1. CsYZn3Se5 [R3m]: r²SCAN+rVV10 crystal density 5.18 g/cm³, cohesive energy 3.65 eV/atom
2. Rb5FeO4 [Pmn21]: r2SCAN magnetic moment per atom 0.00 μ_B/atom
3. orthorhombic Fe1 Si1 Zr1 [No. 62]: r2SCAN shear modulus G 97.7 GPa, modulus of elasticity 241 GPa
4. Mn2FeIr5B2 [P4/mbm]: r2SCAN formation energy from the elements -0.39 eV/atom